Sb4S5 in P21, monoclinic by PET-OMAD-S+D3(BJ) (machine-learned potential) -> volume 24.2 Å³/atom